DFT results

At the r2SCAN+D3(BJ) level, C14H20AgF12N2O2 (P2/c) shows a ⟨dNN⟩ (Ag site, 4-fold coordination) of 2.173 Å.